TaTiN2 (#44), +2% biaxial strain in the (010) plane by PET-OMat-S (machine-learned potential) -> cell volume per atom 10.7 Å3/atom